{"compound": "PbMgSSe", "space_group": "Pmm2", "method": "MS2", "harmonic average of the effective mass of holes over crystal directions [m₀]": 0.302}